{"compound": "FSG (SiOF) with 7 at.% F (modeled as Si₃₆F₈O₆₈)", "system": "one Xe atom, at one cell's lowest site, centred 3.3 Å from the nearest atom of the undisturbed glass, closest contact Xe to F 3.36 Å, at rest", "method": "r2SCAN+rVV10", "remark": "the glass is a bond-switching model", "highest harmonic vibrational wavenumber of the guest in the rigid glass [cm^-1]": 50, "2nd largest harmonic wavenumber of the guest species with the host immobilized [cm^-1]": 40, "3rd largest harmonic wavenumber of the guest species with the host immobilized [cm^-1]": 30}